Simulation summary

clean Ru(0001), reaction Hf(NEtMe)4 → Hf(NEtMe)3* + NEtMe* (Hf(NEtMe)4 = tetrakis(ethylmethylamido)hafnium) at a full inhibitor layer of pyridine (bound by pyridine → pyridine*; 2.5 per nm²), 1.57 nm² cell by optB88-vdW//r2SCAN+rVV10 (remark: not checked against measurements; an unconfirmed saddle; the inhibitors move aside, over an unknown barrier) -> transition-state level, with the zero of energy at the separated reactants 0.07 eV, activation energy E_a referenced to the adsorbed state 0.82 eV, transition-state destabilization by the inhibitor (positive if raised), inhibited minus uninhibited surface at their respective best sites 2.39 eV
α-quartz silica, S-As pair (S(O)–As(Si)), charge -1, atom: Si with 3 O at 1.61 to 1.63 Å and 1 S at 2.08 Å, 2.1 Å from the defect by PBEsol ΔSCF on r2SCAN geometries (remark: such values missed their lab check; the frozen core may make Si's shifts 10 to 20% too large) -> Si 2p XPS chemical shift relative to the defect-free host -1.40 eV